First-principles data

Mg2Ni3Si (space group R-3m) / TASK (remark: not checked against measurements) / Fermi surface area summed over both spins: 18.4 Å⁻² / mean Fermi velocity: 4.78 ×10⁵ m/s / density of states at the Fermi level: 0.376 states/(eV atom)